DFT results

[r2SCAN+rVV10] (101) face of alpha-cristobalite SiO2 carrying 4.9 hydroxyls per square nanometre as single silanols, Hf atom (in Br2H2HfN; bonded to N and 2 Br, and to 2 O of the surface) of the adsorbed product of the step O-HfBr3* + NH3 → O-HfBr2(NH2)* + HBr (earlier: HfBr4 binds at O-H and loses Br as HBr), coverage 0.61 × 10¹⁴ cm⁻² (remark: the product may have lower forms): hafnium–nitrogen bond length = 2.05 Å, minimum Hf–Br bond length = 2.49 Å, d_max(Hf–Br) = 2.55 Å, minimum adsorbate–substrate bond length d(Hf–O) = 1.93 Å, length of the longest bond from hafnium to surface oxygen = 2.37 Å, height relative to the topmost heavy atom of the surface before adsorption = 1.3 Å